Calculated properties

With r²SCAN+D3(BJ)+SOC, we obtain for monoclinic TaNb$_2$VS$_{10}$ (Pm) (remark: doubtful: the cell and its end members may not have kept one structure) an enthalpy of mixing ΔH$_{mix}$ from the Pm end members Nb$_3$VS$_{10}$ and Ta$_3$VS$_{10}$ of 0.203 meV per atom.
With PBEsol, we obtain for a neutral O vacancy (site 2 of 2) in BaSr2Ti3O9 (P-3m1) (30-atom cell) (remark: doubtful: the moment doesn't fit the electron count, so bands are partly filled on this k-mesh) a total spin moment m$_s$ of the cell of 0.567 μ_B and a largest local magnetic moment (spin contribution) of 0.070 μ_B.
With PBEsol, we obtain for tetragonal Rh$_3$CoNi$_{12}$ (P4/mmm) an electronic DOS in a window of about ±0.4 eV centered on the Fermi energy of 1.554 states/eV per atom, a DOS spin polarization near E$_F$ of -42.53 %, a G$_{VRH}$ of 106.5 GPa, a VRH Young's modulus of 277.4 GPa, a second-order elastic constant C$_{11}$ of 320.6 GPa and a second-order elastic constant C$_{12}$ of 191.7 GPa.
With HSE06, we obtain for a potassium substitutional on rubidium (site 2 of 2) in orthorhombic CsRb$_4$Br$_5$ (Immm) (1 in 12) (remark: doubtful: it includes the strain energy of another functional's geometry) a substitution energy of 0.06 eV.